Hf2CrN3 (space group Immm), (001) surface, 4.6 Å film / HSEsol / WF 3.55 eV
Sc2N (space group I41/amd), (001) surface, 4.7 Å film / r²SCAN / WF 2.75 eV
MoNb (space group P4/nmm), (100) surface plane, 6.8-Å-thick slab / PBEsol / WF 4.62 eV
Bi$_4$AuPd (space group P2$_1$/c), (001) surface plane, 10.2-Å-thick slab / HSE06 / WF 4.02 eV
AlW, slab model of the (001) surface, thickness of about 11 Å, with substitution of the outermost Al by Ga / LDA / WF 4.21 eV
Nb$_2$S (space group P4/nmm), (100) surface plane, 6.7-Å-thick slab / r²SCAN / WF 4.10 eV
Ru$_3$Ta$_2$La (space group P4/mmm), (110) surface plane, 8.9-Å-thick slab / r2SCAN+SOC / WF 3.69 eV
AgCs$_2$Cl (space group Cmcm), (001) surface plane, 19.5-Å-thick slab / BEEF-vdW / WF 2.24 eV
Pt$_2$MnZr (space group I$\bar{4}$m2), (100) surface plane, 7.8-Å-thick slab / vdW-DF-C09 / WF 4.07 eV
Sn$_3$Pd$_4$Mg$_2$, slab model of the (001) surface, thickness ≈ 9 Å, indexed as {0001} in the underlying hexagonal cell, Ga substituted for the outermost Sn / PBEsol / WF 4.66 eV
Cr$_2$Y$_2$C$_3$ (space group C2/m), (010) surface plane, 5.0-Å-thick slab / rMS-RPBEl / WF 3.46 eV
Zn$_4$Ca$_5$Ge, slab model of the (110) surface, approximately 10 Å thick, indexed in the ordered unit cell, with Sr on the outermost Ca sites / mBEEF / WF 2.79 eV
OsLaGe$_3$ (space group I4mm), (100) surface plane, 17.7-Å-thick slab / WC / WF 3.99 eV
HfIn2, (010) film, about 14 Å thick / SCAN+rVV10 / WF 4.03 eV
MnRh2Sb (space group I4/mmm), (100) surface, 6.1 Å film / PBEsol / WF 4.48 eV
InRuO$_4$, slab model of the (001) surface, ≈8-Å-thick layer, indices in the ordered crystal's lattice basis / PBEsol (remark: not the ground state) / WF 5.52 eV